First-principles data

We ran r2SCAN+rVV10 on SbNSe (P21/c, no. 14) and found that its average QTAIM atomic volume of Sb is 31.4 Å3, its average QTAIM atomic volume of N is 18.7 Å3 and its average QTAIM atomic volume of Se is 36.4 Å3.
When ZnSn2O5 (Cmcm, no. 63) is calculated with r2SCAN meta-GGA, the average QTAIM atomic volume of Zn is 9.9 Å3, the average QTAIM atomic volume of Sn is 10.5 Å3 and the average QTAIM atomic volume of O is 14.6 Å3.